- monoclinic chromium tantalum oxide (CrTaO₄) in P2/c: r2SCAN+U cell volume per atom 10.7 A^3/atom
- rhombohedral sodium chromium titanium sulfide (Na₃Cr₃TiS₈) in R3̄m: r2SCAN DOS effective mass md* of the conduction band 3.1 m0, Nc at 300 K 1.3e+20 cm^-3, gap to the next-higher conduction band in the same spin channel 0.00 eV, hole effective mass 1.6 m0, DOS effective mass m*_DOS (holes) 2.8 m0, valence-band effective DOS at 300 K 1.2e+20 cm^-3
- tetragonal Hf₄MnBi₂ intermetallic in I4/mcm: r2SCAN magnetic moment 0.00 Bohr magnetons per atom
- orthorhombic Cu(PF₆)F in Imma: r2SCAN+U E_form -2.49 eV per atom